{"compound": "Si3BC3P", "space_group": "R3m", "method": "r²SCAN+rVV10", "shear modulus [GPa]": 194, "Young modulus [GPa]": 445}
{"compound": "orthorhombic YZr4N6", "space_group": "Cmcm, #63", "method": "r²SCAN", "shear modulus [GPa]": 128, "Young modulus [GPa]": 320}
{"compound": "GeO2", "space_group": "P-31m", "method": "r²SCAN", "shear modulus [GPa]": 152, "Young modulus [GPa]": 381, "expt.": "GeO2 (amorphous, vitreous): shear modulus 18.1 GPa (298 K), Young's modulus 43.3 GPa (298 K)"}
{"compound": "Ag2BeSnS4", "space_group": "I-4", "method": "r²SCAN", "shear modulus [GPa]": 20, "Young modulus [GPa]": 55}
{"compound": "Li2BeSiO4", "space_group": "I-4", "method": "r²SCAN", "shear modulus [GPa]": 76, "Young modulus [GPa]": 188}
{"compound": "rhombohedral LiMgTi2TaC2O3", "space_group": "R3m, #160", "method": "r²SCAN", "shear modulus [GPa]": 90, "Young modulus [GPa]": 230}
{"compound": "monoclinic Fe7TaO12", "space_group": "C2/m, #12", "method": "r²SCAN", "shear modulus [GPa]": 49, "Young modulus [GPa]": 133}
{"compound": "NaBa2SrTi2Ta2O12", "space_group": "R-3m", "method": "r²SCAN", "shear modulus [GPa]": 112, "Young modulus [GPa]": 279}
{"compound": "orthorhombic hafnium disilicide (HfSi2)", "space_group": "Fddd, #70", "method": "PBEsol", "shear modulus [GPa]": 107, "Young modulus [GPa]": 258}
{"compound": "tetragonal KNaTaWO6", "space_group": "P4bm, #100", "method": "r²SCAN", "shear modulus [GPa]": 123, "Young modulus [GPa]": 303}
{"compound": "orthorhombic NbGaSi", "space_group": "Fdd2, #43", "method": "r²SCAN+D4", "shear modulus [GPa]": 111, "Young modulus [GPa]": 272}
{"compound": "orthorhombic LiSr2AlSi2", "space_group": "Ibam, #72", "method": "PBEsol", "shear modulus [GPa]": 33, "Young modulus [GPa]": 79}
{"compound": "cubic NiHg4As4P6", "space_group": "F-43m, #216", "method": "r²SCAN+rVV10", "shear modulus [GPa]": 40, "Young modulus [GPa]": 103}
{"compound": "hexagonal scandium monoselenide (ScSe)", "space_group": "P6_3/mmc, #194", "method": "PBEsol", "shear modulus [GPa]": 42, "Young modulus [GPa]": 109}
{"compound": "Pb2CdGeTe4", "space_group": "R-3m", "method": "r²SCAN+rVV10", "shear modulus [GPa]": 24, "Young modulus [GPa]": 62}
{"compound": "GaAl4P5", "space_group": "R3m", "method": "r²SCAN+rVV10", "shear modulus [GPa]": 52, "Young modulus [GPa]": 132}
{"compound": "K4Pr2Se2S5", "space_group": "P2", "method": "r²SCAN", "shear modulus [GPa]": 18, "Young modulus [GPa]": 45}
{"compound": "delafossite AuAlO2", "space_group": "R-3m, #166", "method": "r²SCAN", "shear modulus [GPa]": 77, "Young modulus [GPa]": 205}
{"compound": "tetragonal Cs2PbSi", "space_group": "I-42d, #122", "method": "r²SCAN", "shear modulus [GPa]": 7, "Young modulus [GPa]": 17}
{"compound": "tetragonal ordered RbLiHg0.5Cd0.5S2", "space_group": "P-4m2, #115", "method": "r²SCAN", "shear modulus [GPa]": 14, "Young modulus [GPa]": 36}
{"compound": "orthorhombic ordered Cd0.5Zn0.5O", "space_group": "Pmc2_1, #26", "method": "r²SCAN", "shear modulus [GPa]": 14, "Young modulus [GPa]": 40}
{"compound": "orthorhombic LiHf2N3", "space_group": "Immm, #71", "method": "r²SCAN", "shear modulus [GPa]": 139.6, "Young modulus [GPa]": 340}
{"compound": "B2AsP", "space_group": "P-4m2", "method": "r²SCAN", "shear modulus [GPa]": 154, "Young modulus [GPa]": 347}
{"compound": "orthorhombic KTaTe3", "space_group": "Pnma, #62", "method": "r²SCAN", "shear modulus [GPa]": 10, "Young modulus [GPa]": 26}